crystal	symmetry	method	result
AlCa5	Cmmm	r²SCAN	plasma frequency 2.66 eV; rms Fermi velocity 3.46 ×10⁵ m/s; resistivity times mean free path 28.6 ×10⁻¹⁶ Ω m²; lowest plasma frequency 2.34 eV; highest plasma frequency 3.09 eV; resistivity times mean free path along best axis 22.3 ×10⁻¹⁶ Ω m²
YNb2Pd9	I4/mmm	r²SCAN	plasma frequency 3.73 eV; rms Fermi velocity 5.29 ×10⁵ m/s; resistivity times mean free path 19.7 ×10⁻¹⁶ Ω m²; lowest plasma frequency 2.85 eV; highest plasma frequency 4.11 eV; resistivity times mean free path along best axis 16.1 ×10⁻¹⁶ Ω m²
Co8GaZr3	R3m	r²SCAN	plasma frequency 2.47 eV; rms Fermi velocity 1.76 ×10⁵ m/s; resistivity times mean free path 17.7 ×10⁻¹⁶ Ω m²; lowest plasma frequency 2.43 eV; highest plasma frequency 2.55 eV; resistivity times mean free path along best axis 17.6 ×10⁻¹⁶ Ω m²
In4La3Ni2	C2/m	r²SCAN	plasma frequency 2.35 eV; rms Fermi velocity 3.50 ×10⁵ m/s; resistivity times mean free path 33.7 ×10⁻¹⁶ Ω m²; lowest plasma frequency 1.60 eV; highest plasma frequency 3.16 eV; resistivity times mean free path along best axis 20.4 ×10⁻¹⁶ Ω m²
Cu3FeS8	R-3	r²SCAN	plasma frequency 3.34 eV; rms Fermi velocity 4.26 ×10⁵ m/s; resistivity times mean free path 19.8 ×10⁻¹⁶ Ω m²; lowest plasma frequency 3.24 eV; highest plasma frequency 3.39 eV; resistivity times mean free path along best axis 19.4 ×10⁻¹⁶ Ω m²
YAg2Ga	P63/mmc	r²SCAN	plasma frequency 4.78 eV; rms Fermi velocity 5.71 ×10⁵ m/s; resistivity times mean free path 13.5 ×10⁻¹⁶ Ω m²; lowest plasma frequency 3.68 eV; highest plasma frequency 5.24 eV; resistivity times mean free path along best axis 12.1 ×10⁻¹⁶ Ω m²
CaPd9Sc2	P4/mmm	r²SCAN	plasma frequency 4.13 eV; rms Fermi velocity 3.95 ×10⁵ m/s; resistivity times mean free path 13.6 ×10⁻¹⁶ Ω m²; lowest plasma frequency 3.94 eV; highest plasma frequency 4.22 eV; resistivity times mean free path along best axis 12.9 ×10⁻¹⁶ Ω m²
CaLaMgZn	F-43m	r²SCAN	plasma frequency 3.97 eV; rms Fermi velocity 4.37 ×10⁵ m/s; resistivity times mean free path 14.3 ×10⁻¹⁶ Ω m²
Hf3MgRu2	P4/mmm	r²SCAN	plasma frequency 2.46 eV; rms Fermi velocity 4.43 ×10⁵ m/s; resistivity times mean free path 40.7 ×10⁻¹⁶ Ω m²
AuScSi	P-62m	r²SCAN	plasma frequency 1.48 eV; rms Fermi velocity 2.49 ×10⁵ m/s; resistivity times mean free path 60.7 ×10⁻¹⁶ Ω m²; lowest plasma frequency 1.09 eV; highest plasma frequency 2.04 eV; resistivity times mean free path along best axis 34.6 ×10⁻¹⁶ Ω m²
MnO6Rh2	P4_2/mnm	r2SCAN+U	plasma frequency 0.83 eV; rms Fermi velocity 1.25 ×10⁵ m/s; resistivity times mean free path 100 ×10⁻¹⁶ Ω m²; lowest plasma frequency 0.74 eV; highest plasma frequency 0.87 eV; resistivity times mean free path along best axis 93.8 ×10⁻¹⁶ Ω m²
LaPdIn	P-62m	r²SCAN	plasma frequency 3.29 eV; rms Fermi velocity 3.14 ×10⁵ m/s; resistivity times mean free path 17.4 ×10⁻¹⁶ Ω m²; lowest plasma frequency 2.81 eV; highest plasma frequency 4.08 eV; resistivity times mean free path along best axis 10.8 ×10⁻¹⁶ Ω m²
ScTe2	C2/m	r2SCAN+rVV10	plasma frequency 1.30 eV; rms Fermi velocity 3.55 ×10⁵ m/s; resistivity times mean free path 110 ×10⁻¹⁶ Ω m²; lowest plasma frequency 0.75 eV; highest plasma frequency 1.55 eV; resistivity times mean free path along best axis 82.8 ×10⁻¹⁶ Ω m²
HfNb2As	Cmcm	r²SCAN	plasma frequency 3.70 eV; rms Fermi velocity 4.78 ×10⁵ m/s; resistivity times mean free path 18.0 ×10⁻¹⁶ Ω m²; lowest plasma frequency 3.61 eV; highest plasma frequency 3.84 eV; resistivity times mean free path along best axis 17.7 ×10⁻¹⁶ Ω m²
Ti2Co2PdAl5	P4/mbm	r²SCAN	plasma frequency 2.99 eV; rms Fermi velocity 3.87 ×10⁵ m/s; resistivity times mean free path 22.5 ×10⁻¹⁶ Ω m²; lowest plasma frequency 2.93 eV; highest plasma frequency 3.10 eV; resistivity times mean free path along best axis 20.5 ×10⁻¹⁶ Ω m²
Au2In4Sr	Cmmm	r²SCAN	plasma frequency 5.83 eV; rms Fermi velocity 10.0 ×10⁵ m/s; resistivity times mean free path 15.4 ×10⁻¹⁶ Ω m²; lowest plasma frequency 4.30 eV; highest plasma frequency 6.70 eV; resistivity times mean free path along best axis 12.4 ×10⁻¹⁶ Ω m²
CuFePd6	P4/mmm	r²SCAN	plasma frequency 5.68 eV; rms Fermi velocity 4.54 ×10⁵ m/s; resistivity times mean free path 8.85 ×10⁻¹⁶ Ω m²; lowest plasma frequency 5.58 eV; highest plasma frequency 5.72 eV; resistivity times mean free path along best axis 8.58 ×10⁻¹⁶ Ω m²
Ir5PdW2	Amm2	r²SCAN	plasma frequency 3.77 eV; rms Fermi velocity 3.78 ×10⁵ m/s; resistivity times mean free path 14.2 ×10⁻¹⁶ Ω m²; lowest plasma frequency 3.57 eV; highest plasma frequency 4.04 eV; resistivity times mean free path along best axis 13.0 ×10⁻¹⁶ Ω m²
CdInZr2	Cmmm	r²SCAN	plasma frequency 4.21 eV; rms Fermi velocity 4.58 ×10⁵ m/s; resistivity times mean free path 13.4 ×10⁻¹⁶ Ω m²; lowest plasma frequency 3.24 eV; highest plasma frequency 4.72 eV; resistivity times mean free path along best axis 10.6 ×10⁻¹⁶ Ω m²
Ir2ScTa	Pm	r²SCAN	plasma frequency 4.60 eV; rms Fermi velocity 5.21 ×10⁵ m/s; resistivity times mean free path 12.7 ×10⁻¹⁶ Ω m²; lowest plasma frequency 3.92 eV; highest plasma frequency 4.98 eV; resistivity times mean free path along best axis 11.1 ×10⁻¹⁶ Ω m²
BiPd8Pt2	C2/m	r²SCAN	plasma frequency 3.15 eV; rms Fermi velocity 2.27 ×10⁵ m/s; resistivity times mean free path 13.6 ×10⁻¹⁶ Ω m²; lowest plasma frequency 2.76 eV; highest plasma frequency 3.47 eV; resistivity times mean free path along best axis 11.8 ×10⁻¹⁶ Ω m²
Mo4NiTa5	P4/mmm	r²SCAN	plasma frequency 4.75 eV; rms Fermi velocity 4.66 ×10⁵ m/s; resistivity times mean free path 11.7 ×10⁻¹⁶ Ω m²; lowest plasma frequency 3.65 eV; highest plasma frequency 5.22 eV; resistivity times mean free path along best axis 9.65 ×10⁻¹⁶ Ω m²
InPt9Y2	P4/mmm	r²SCAN	plasma frequency 4.09 eV; rms Fermi velocity 3.76 ×10⁵ m/s; resistivity times mean free path 12.6 ×10⁻¹⁶ Ω m²; lowest plasma frequency 3.73 eV; highest plasma frequency 4.25 eV; resistivity times mean free path along best axis 11.6 ×10⁻¹⁶ Ω m²
FeGa12Tb4	Im-3m	r²SCAN	plasma frequency 4.03 eV; rms Fermi velocity 6.46 ×10⁵ m/s; resistivity times mean free path 21.0 ×10⁻¹⁶ Ω m²; spin polarisation of current -24 %
GeLa3Zn	P-1	r²SCAN	plasma frequency 1.83 eV; rms Fermi velocity 2.25 ×10⁵ m/s; resistivity times mean free path 36.1 ×10⁻¹⁶ Ω m²; lowest plasma frequency 1.27 eV; highest plasma frequency 2.12 eV; resistivity times mean free path along best axis 28.8 ×10⁻¹⁶ Ω m²
AsHf2S2	R-3m	r2SCAN+rVV10	plasma frequency 3.51 eV; rms Fermi velocity 5.67 ×10⁵ m/s; resistivity times mean free path 23.1 ×10⁻¹⁶ Ω m²; lowest plasma frequency 0.82 eV; highest plasma frequency 4.26 eV; resistivity times mean free path along best axis 15.7 ×10⁻¹⁶ Ω m²
AlSc2Zr	I-4m2	r²SCAN	plasma frequency 2.01 eV; rms Fermi velocity 2.43 ×10⁵ m/s; resistivity times mean free path 31.7 ×10⁻¹⁶ Ω m²; lowest plasma frequency 1.96 eV; highest plasma frequency 2.10 eV; resistivity times mean free path along best axis 31.3 ×10⁻¹⁶ Ω m²
Sr4LaMg5	P4/mmm	r²SCAN	plasma frequency 3.19 eV; rms Fermi velocity 3.94 ×10⁵ m/s; resistivity times mean free path 21.4 ×10⁻¹⁶ Ω m²; lowest plasma frequency 2.47 eV; highest plasma frequency 3.50 eV; resistivity times mean free path along best axis 18.8 ×10⁻¹⁶ Ω m²
GaMnNiPd	F-43m	r²SCAN	plasma frequency 6.82 eV; rms Fermi velocity 6.46 ×10⁵ m/s; resistivity times mean free path 7.67 ×10⁻¹⁶ Ω m²; spin polarisation of current 45 %
Pb4Th5	P6_3/mcm	r²SCAN	plasma frequency 2.71 eV; rms Fermi velocity 3.82 ×10⁵ m/s; resistivity times mean free path 27.5 ×10⁻¹⁶ Ω m²; lowest plasma frequency 1.97 eV; highest plasma frequency 3.77 eV; resistivity times mean free path along best axis 15.3 ×10⁻¹⁶ Ω m²
CoCrP	Pnma	r²SCAN	plasma frequency 1.63 eV; rms Fermi velocity 1.58 ×10⁵ m/s; resistivity times mean free path 31.8 ×10⁻¹⁶ Ω m²; lowest plasma frequency 1.01 eV; highest plasma frequency 2.31 eV; resistivity times mean free path along best axis 17.0 ×10⁻¹⁶ Ω m²
WCr2Pt8	Immm	r²SCAN	plasma frequency 2.91 eV; rms Fermi velocity 3.03 ×10⁵ m/s; resistivity times mean free path 20.3 ×10⁻¹⁶ Ω m²; lowest plasma frequency 2.53 eV; highest plasma frequency 3.20 eV; resistivity times mean free path along best axis 17.2 ×10⁻¹⁶ Ω m²